{"compound": "Al9 Ca4 Lu2 Mn3", "space_group": "No. 5", "method": "r2SCAN", "compression modulus [GPa]": 64}
{"compound": "WReB4", "space_group": "P-6m2", "method": "r2SCAN", "compression modulus [GPa]": 337}
{"compound": "AgScS2", "space_group": "C2", "method": "r2SCAN", "compression modulus [GPa]": 74}
{"compound": "Mn2IrPt", "space_group": "Cmmm", "method": "r2SCAN", "compression modulus [GPa]": 192}